First-principles data

According to TASK, Zr$_{3}$Pt$_{2}$Si$_{4}$ in C2/m ((010)-plane biaxial strain: +1.5%, cell clamped out of plane) has a theoretical electronic band gap of 0.00 eV.
At the Stillinger-Weber (force field) level, CdHg3Te4 in R3m shows a bulk elastic modulus of 42 GPa.
At the r2SCAN+SOC level, Co4RuAl3 in P4mm shows a mean density of states in a window of roughly ±0.2 eV centred on E$_{F}$ of 0.648 states/eV per atom, a largest local magnetic moment (spin contribution) of 1.989 μ_B and a maximum absolute site-resolved orbital moment m$_{orb}$ of 0.071 μ_B.
At the DFT (PBEsol) level, MnFe$_{2}$Si$_{3}$ in Cmmm (remark: without LO-TO splitting) shows a highest Γ-point phonon frequency of 464 cm^-1.
At the HSE06 hybrid DFT level, Gd$_{2}$Co$_{2}$B$_{3}$C in P1 (at p = 6 GPa) shows a magnetization M of 2.06 μB per atom.
At the HSE06 hybrid DFT level, ordered Hg$_{0.6}$Zn$_{0.4}$S$_{0.4}$Te$_{0.6}$ in Imm2 shows a theoretical electronic band gap of 0.62 eV.
According to r2SCAN-L, Ti6CrSb2 in Amm2 (at 9 GPa) (remark: doubtful: the average over energy may be far from the value at the Fermi level itself, and can even change the other way) has a mean density of states in a window of roughly ±0.2 eV centred on E$_{F}$ of 1.044 states/eV per atom.
At the MACE-MPA-0 (machine-learned potential) level, Al$_{8}$AsPS$_{4}$ in Amm2 (remark: without LO-TO splitting) shows a highest Γ-point phonon frequency of 400 cm^-1.
At the DFT (PBEsol) level, LuRu$_{2}$GeSi in I4mm (at the lattice parameters of LaRu$_{2}$GeSi) shows a mean density of states in a window of roughly ±0.2 eV centred on E$_{F}$ of 0.558 states/eV per atom.
At the DFT (PBEsol) level, scheelite SrWO$_{4}$ in I4$_{1}$/a ((110)-plane biaxial strain: -3.6%, cell clamped out of plane) (remark: doubtful: two programs disagree under PBEsol) shows a strain energy E$_{s}$ of 23.46 meV atom⁻¹.
According to HSE06 hybrid DFT, RbCrSe2O8 in P-3 (on the lattice of RbCrS2O8) has a theoretical electronic band gap of 4.96 eV.
According to r2SCAN meta-GGA, WPt$_{5}$ in P4/mmm has a ΔH$_{f}$ of -0.15 eV atom⁻¹.
According to mBEEF, Mg$_{6}$MnAs$_{2}$ in P3 has a theoretical electronic band gap of 0.00 eV.
At the PBEsol+DMFT level, Cu$_{2}$SiSe$_{4}$ in I$\bar{4}$2m ((110) biaxial strain, ε = +2.4%) shows a highest long-lived on-site d-electron moment in the paramagnetic (PM) phase of 0.026 μ_B, a largest instantaneous d-electron local moment of 0.433 μ_B and a quasiparticle mass renormalisation of 1.011.
At the r2SCAN meta-GGA level, Sc$_{2}$FeCo$_{3}$ in R$\bar{3}$m shows a stiffness matrix element C13 of 90.99 GPa, a stiffness matrix element C33 of 234.9 GPa, a stiffness matrix element C44 of 40.31 GPa, a largest local magnetic moment (spin contribution) of 2.619 μ_B, a Poisson's ratio (Voigt–Reuss–Hill average) of 0.362 and a polycrystalline longitudinal sound velocity of 5.501 km s⁻¹.
At the DFT-LDA level, Xe in Fmmm shows an energy relative to fcc of 27.38 meV atom⁻¹.
According to r2SCAN meta-GGA, ordered Mg$_{0.25}$Cd$_{0.75}$S in P$\bar{4}$m2 has a volume of 24.7 A^3/atom.
At the rev-vdW-DF2 level, NbPtTe$_{4}$ in P2/m shows a mean density of states in a window of roughly ±0.2 eV centred on E$_{F}$ of 0.679 states/eV per atom.
At the r2SCAN meta-GGA level, Ni$_{5}$CdP in P4/mmm shows a mean density of states in a window of roughly ±0.2 eV centred on E$_{F}$ of 0.845 states/eV per atom, a Hill-averaged shear modulus G$_{H}$ of 68.90 GPa, a modulus of elasticity (Hill average) of 183.6 GPa, a stiffness matrix element C11 of 250.9 GPa, a stiffness matrix element C12 of 169.3 GPa and a stiffness matrix element C13 of 135.4 GPa.
According to DFT (PBEsol), Ba$_{6}$Ni$_{5}$O$_{15}$ in R32 has a volume of 13.6 A^3/atom.
At the DD-r2SCANH level, C$_{6}$N$_{6}$Se$_{3}$ in P2$_{1}$/m shows a theoretical electronic band gap of 1.12 eV.
At the r2SCAN meta-GGA level, Sc$_{4}$Ru$_{2}$NiGa in R$\bar{3}$m shows a ΔH$_{f}$ of -0.62 eV atom⁻¹.
According to DFT (PBEsol), ordered Mo$_{0.375}$W$_{0.625}$ in Im$\bar{3}$m has a mean density of states in a window of roughly ±0.2 eV centred on E$_{F}$ of 0.532 states/eV per atom.
According to DFT (PBEsol), Hf$_{4}$Pd$_{7}$Ge$_{6}$ in Im$\bar{3}$m (at p = 2.5 GPa) has a volume of 15.9 A^3/atom.
According to DFT (PBEsol), ordered Ga$_{0.6}$Al$_{0.4}$As in I$\bar{4}$m2 has an average electron effective mass of 0.06 m_e.
According to HSE06 hybrid DFT, Y$_{3}$Mg$_{4}$Al$_{2}$ in C2/m has a mean density of states in a window of roughly ±0.2 eV centred on E$_{F}$ of 0.478 states/eV per atom.
According to r2SCAN+rVV10, ordered W$_{0.5}$Mo$_{0.5}$Se$_{0.75}$Te$_{1.25}$ in P3m1 has a length of lattice vector a of 3.454 angstrom, a unit cell dimension c of 27.58 angstrom, a mass density of 8.358 g/cc, a nearest-neighbor distance averaged over all atoms of 2.635 angstrom, a smallest first-neighbour distance of tungsten of 2.558 angstrom and a longest W–X distance (X = first-shell neighbor) of 2.720 angstrom.
According to MS0, NaAgIn2Se4 in Ama2 (remark: doubtful: it includes the strain energy of another functional's geometry) has a total-energy difference E − E(ordered I$\bar{4}$) of 67.55 meV atom⁻¹.
According to SevenNet-l3i5 (machine-learned potential), BaY$_{2}$N$_{2}$ in I4/mmm (remark: without LO-TO splitting) has a highest Γ-point phonon frequency of 436 cm^-1.
At the B3LYP level, Pb2BeCd3Se6 in P3m1 shows a theoretical electronic band gap of 1.84 eV.
According to HSE06 hybrid DFT, ordered Zn$_{0.5}$Cd$_{0.5}$S$_{0.75}$Se$_{0.25}$ in Pmm2 has a theoretical minimum direct energy gap of 2.292 eV and a median energy of optical excitations of 7.042 eV.
According to r2SCAN meta-GGA, Zr$_{3}$N in P6$_{3}$22 (remark: doubtful: the average over energy may be far from the value at the Fermi level itself, and can even change the other way) has a mean density of states in a window of roughly ±0.2 eV centred on E$_{F}$ of 0.525 states/eV per atom.